First-principles data

crystal & symmetry & measured & functional & ΔE$_{f}$ [eV atom⁻¹] \\
\hline
monoclinic CaO$_{2}$ & C2/c & CaO2 (tetragonal, I4/mmm): formation enthalpy = -156.4 kcal/mol (298 K) & HSE06 & -1.98 \\
Sr8NiFe6RhO24 & P4/mmm & - & r²SCAN & -2.17 \\
triclinic NiAl$_{4}$GeO$_{9}$ & P$\bar{1}$ & - & r²SCAN+U & -2.79 \\
monoclinic Y$_{17}$Zr$_{2}$N$_{21}$ & C2/m & - & r²SCAN & -1.80 \\